## ZrPdPt7 in Fmm2
AM05 results
remark: doubtful: it includes the strain energy of another functional's geometry
energy of mixing from ZrPt8 and ZrPd8 in the I4/mmm structure: -9.438 meV/atom